{"compound": "Mn₄OF₆", "space_group": "#137", "method": "HSE06 hybrid DFT", "maximum atomic magnetic moment μ_max [Bohr magnetons]": 4.19, "saturation magnetization [T]": 0.00, "FM stabilisation energy against the most favourable competing order [meV per magnetic atom]": -31}